Simulation summary

According to r²SCAN+rVV10, against HSE06's band edges, Ge(As) in aluminum arsenide (AlAs) has a defect's deepest level, from the nearer band edge of 0.63 eV, a defect's acceptor level, above the valence-band top of 0.63 eV, a defect's classical barrier to capture of 1.11 eV and a peak energy of the acceptor's emission of 1.15 eV. According to a hydrogen-like model (on r²SCAN+rVV10's band mass), Si(Sb) in ordered Ga0.5Al0.5Sb in P-4m2, no. 115 (remark: a hydrogen-like estimate) has a defect's deepest level, from the nearer band edge of 0.02 eV and a Si's acceptor level above the valence-band top of 0.02 eV. At the r²SCAN+rVV10, against HSE06's band edges level, H(i) in Tl2CaSe2 in P-3m1, no. 164 shows a defect's deepest level, from the nearer band edge of 0.17 eV, a defect's donor level, below the conduction-band bottom of 0.95 eV, a defect's acceptor level, above the valence-band top of 0.17 eV and a formation energy of interstitial H⁺ at the valence-band top of 1.63 eV. According to r²SCAN+rVV10, against HSE06's band edges, H(i) in Be4PoTe3 in Pmn21, no. 31 has a defect's deepest level, from the nearer band edge of 0.49 eV, a defect's donor level, below the conduction-band bottom of 2.15 eV, a defect's acceptor level, above the valence-band top of 0.49 eV and a formation energy of interstitial H⁺ at the valence-band top of 1.67 eV. At the r²SCAN+rVV10, against HSE06's band edges level, H(i) in Cs2Rb2PdTe2Cl2 in Cmmm, no. 65 shows a defect's deepest level, from the nearer band edge of 0.47 eV, a defect's donor level, below the conduction-band bottom of 0.84 eV, a defect's acceptor level, above the valence-band top of 1.04 eV and a formation energy of interstitial H⁺ at the valence-band top of 1.33 eV. According to a hydrogen-like model (on r²SCAN's band mass), Si(P) in copper selenophosphate (Cu3PSe4) in Pmn21, no. 31 (remark: a hydrogen-like estimate) has a defect's deepest level, from the nearer band edge of 0.04 eV and a dopant acceptor level above the valence-band top of 0.04 eV. At the r²SCAN+rVV10, against HSE06's band edges level, Zn on Ga's site in RbGaS2 in C2/c shows a defect's deepest level, from the nearer band edge of 1.28 eV, a defect's acceptor level, above the valence-band top of 1.28 eV and a defect's classical barrier to capture of 0.83 eV. According to r²SCAN+rVV10, against HSE06's band edges, Li on Mg's site in Mg3TeSe2 in Cc has a defect's deepest level, from the nearer band edge of 1.10 eV and a dopant acceptor level above the valence-band top of 1.10 eV.